{"formula": "Ag3RhP2O8(110)", "sg": "C2/m, No. 12", "case": "AgO (out of AgPO) termination above P (out of AgPO) and 2 O", "xc": "r2SCAN", "Δz of surface Ag (positive away from the slab center) [Å]": -0.18, "Δz of surface O (positive away from the slab center) [Å]": -0.17}
{"formula": "rocksalt magnesium oxide", "case": "carbon-for-oxygen substitution", "xc": "HSE06", "(0/−) level relative to the valence band maximum [eV]": 3.75, "(0/−) level's depth below the conduction band minimum [eV]": 2.79, "(−/2−) level relative to the valence band maximum [eV]": 4.91, "(−/2−) level's depth below the conduction band minimum [eV]": 1.63}
{"formula": "Nd-Zn-Sn compound Nd2Zn5Sn", "sg": "Cmcm, No. 63", "case": "(100) surface plane, Nd2Zn5Sn termination above Nd2Zn5Sn", "xc": "r2SCAN", "directionally averaged tensile surface stress [N/m]": 1.3}
{"formula": "rhombohedral K2LiAlF6", "sg": "R-3m", "case": "(01-12) surface, ending in K over F", "xc": "r2SCAN", "Δz of surface K (positive away from the slab center) [Å]": -0.27}
{"formula": "Zn2InSbO6", "sg": "R3", "case": "(11-20) surface, ending in 2 O over O, from the bulk band edges", "xc": "HSE06", "IP [eV]": 8.50}
{"formula": "lanthanum rhodium oxide (La3RhO6)", "sg": "R-3, No. 148", "case": "(10-11) surface plane, a half-occupied layer of Rh termination above 2 O, from the bulk band edges", "xc": "HSE06", "IP [eV]": 4.98}
{"formula": "YCu4In", "sg": "F-43m", "case": "neutral Y vacancy, Y-rich", "xc": "r2SCAN", "formation energy before geometry optimization [eV]": 3.28, "change in net magnetic moment [μ_B]": 0.0}
{"formula": "Mg2SnS4", "sg": "Pnma", "case": "Tm on Mg's site, site 4c at 0.23 0.25 0.5", "xc": "r²SCAN with HSE06 band edges", "remark": "further charges may be stable", "number of unpaired electrons outside 4f shells in charge state +1": 0.00, "number of unpaired electrons outside 4f shells in charge state 0": 1}
{"formula": "barium calcium vanadium oxide (BaCa2V2O8)", "sg": "R-3, No. 148", "case": "(01-15) surface plane, O termination above O and O", "xc": "r2SCAN", "Δz of surface O (positive away from the slab center) [Å]": -0.30}
{"formula": "PdTeI2", "sg": "P-1", "xc": "r²SCAN+rVV10", "area-normalized exfoliation energy [meV/Å²]": 19.5, "E_exf per atom [meV atom⁻¹]": 71, "monolayer IP [eV]": 5.91}
{"formula": "V-Mn compound V8Mn", "sg": "I4/mmm, No. 139", "case": "(110) surface plane, 3 V termination above V2Mn", "xc": "r2SCAN", "directionally averaged tensile surface stress [N/m]": 0.2}
{"formula": "CuIn5S8", "sg": "F-43m", "case": "(110) surface, ending in half a plane of In2S4 over CuIn3S4", "xc": "r2SCAN", "computed electronic band gap of the surface [eV]": 0.38}